compound, system, theory, remark, result
clean Si(001)-2×1, "band of the rock of PH2 bonded to Si (one mode per cell) at the reacting site after the step PH3(g) → PH2* + H* (at the two atoms of one dimer (bare Si and bare Si)), 2.4 nm² cell", PBEsol, "not checked against measurements; the product may have lower forms; rough, from few k-points", "infrared intensity (per cell, summed over both in-plane directions) 52 km/mol"
Mo(110) (clean surface), "F atom (bonded to 3 Mo of the surface; one of 3 alike) of reacted ClF3 (split into Cl (on Mo) and 3 × F (on Mo)), adsorption density 0.89 nm⁻²", PBEsol ΔSCF on r²SCAN+rVV10 geometries, not checked against measurements; other products may be lower, "core-level F 1s binding-energy shift (relative to F bonded to Cl in gaseous ClF3, the mean over its unlike such atoms, after adding the adsorbate-free surface's work function) -3.71 eV"
amorphous oxide with a metal composition of In:Ga:Zn = 2:3:1, "O atom (neighbours Ga at 1.82 Å (which has 3 O), In at 2.10 Å (6 O), In at 2.28 Å (5 O); 3.13 Å from the defect) at an O vacancy (charge +1; the missing O was bonded to 2 In and 1 Ga; nearest metals Ga at 1.6 Å, In at 2.5 Å, In at 2.6 Å, Zn at 2.9 Å and Ga at 2.9 Å)", r2SCAN, a learned potential made the glass; this form is never the stable one in HSE06, net s spin on the atom (in its PAW sphere) 0.007 electrons; net p spin on the atom (in its PAW sphere) 0.066 electrons
the reaction SiI4* → SiI3* + I* on Si-terminated NiSi2(111), -, r²SCAN+rVV10//rev-vdW-DF2, not checked against measurements; an adsorbate has partly split, reaction energy (each species adsorbed separately) -1.51 eV
"bare, unpassivated (110) RuAl", "surface Ru atom (bonded to 6 Al and 4 Ru, and to C and Al of the adsorbate; 0.2 Å above the adsorbate-free surface's top heavy atom) beside intact adsorbed AlMe2(OiPr), adsorption density 1.00 nm⁻²", r²SCAN+rVV10, "at best metastable, as a reacted form is lower", shortest bond length Ru-Al 2.53 Å; longest bond length Ru-Al 2.71 Å; shortest bond length Ru-Ru 2.92 Å; longest bond length Ru-Ru 3.11 Å; bond length Ru-C (to the adsorbate) 2.29 Å; bond length Ru-Al (to the adsorbate) 2.49 Å
gas-phase reaction SiH3(NHEt) → SiH2 + EtNH2, -, CCSD(T)//PBE0-D3(BJ), not checked against measurements, activation enthalpy at 298 K (one step) 288.3 kJ/mol
amorphous sp²-bonded BN, "one Xe atom, at one cell's lowest site, centred 2.71 Å from the nearest atom of the undisturbed glass, closest contact Xe to N 3.07 Å", r²SCAN on r²SCAN+rVV10 geometries, not checked against measurements; the glass is a bond-switching model, "solution energy (from the free gas, negative if bound) 1.29 eV"
(10-10) surface of AlN with one NH2 group bonded to each outermost aluminum and one hydrogen atom to each outermost nitrogen, "band of the Al-N stretch of NH2 bonded to Al (mixed with the motion of the slab's own bonds; 2 modes per cell) at the reacting site before the step N-H* + SiMe3(NMe2) → N-SiMe3* + HNMe2, supercell cross-section 0.9 nm²", r²SCAN+rVV10, not checked against measurements, "infrared intensity (per cell, field normal to the surface) 45 km/mol"